First-principles data

crystal, system, theory, remark, ²⁷Al isotropic hyperfine coupling constant [MHz], ²⁷Al anisotropic hyperfine constant b (A∥ = a + 2b) [MHz]
wurtzite aluminum nitride, "substitutional Zr impurity at the Al site paired with a substitutional Ti impurity at the Al site, charge -1, spin 1/2, about Cs symmetry, nucleus: Al with 4 N at 1.84 to 1.90 Å, 3.27 Å from the atom with the most spin, mean of 2 alike", DD-PBE0 on HSE06 geometries, the ground state is unsure; the isotropic part lacks core polarization, 16.1, 1.02